First-principles data

[ΔSCF r2SCAN with transition dipole from the orbitals] OV⁰ defect in cubic SiC at a strain of (0, 0, −1)%: radiative lifetime = 27.6 ns
[r2SCAN] AcAlSi(0 1 0) slab [Imma]: work function = 3.1 eV
[PBE] L12 CrCo3 [Pm-3m]: volume = 11 Å³ per atom
[r2SCAN] ordered Cs0.5Rb1.5ZnO2 [Cm]: net moment = 0.0 μB per atom
[HSE06] Tl3GaS3 [P-1]: calculated least direct gap = 2.14 eV
[r2SCAN] AlWReO8 [P2/m]: density = 5.36 g/cm³, energy above competing phases = 21 meV/atom, cohesive energy = 6.07 eV/atom
[r2SCAN solubilities by mass action, with pair-diffusion equations] diffused Ge junction (initial layer: 100 nm, Ga 4×10²⁰/cm³, substrate doping: Sb 1×10¹⁶/cm³, anneal: 0.069 s at 780 °C): active dopant at the surface = 39.8 10¹⁹ cm⁻³
[r2SCAN] CrGa4 [Im-3m]: net moment = 0.0 μB per atom
[r2SCAN+rVV10] UN2 [Fm-3m], (111) surface: surface energy = 1.5 J/m²
[r2SCAN] La2O2Te (lanthanum oxytelluride) [I4/mmm], (1 0 3) face: surface energy = 0.7 J/m²
[r2SCAN] Rb2ZrO3 (rubidium zirconate) [P63/mcm]: net moment = 0.0 μB per atom
[r2SCAN] ErCu2P2 [P-3m1] (remark: 4f moments left out): net moment = 0.0 μB per atom
[r2SCAN+rVV10] PaTe [Pm-3m], spin-unpolarized: calculated band gap = 0.0 eV
[r2SCAN] ErMn2Ge2 [I4/mmm]: density = 7.89 g/cm³, states at Fermi level = 0.56 per eV per atom
[r2SCAN] Ru: the Ru(0001) surface with 1 C, 1 Ru and 3 H added, structure 95068c: energy from the start = -0.20 eV
[r2SCAN] TaRe2Si2 [I4/mmm]: density = 14.24 g/cm³, energy above competing phases = 12 meV/atom, cohesive energy = 6.93 eV/atom, states at Fermi level = 0.34 per eV per atom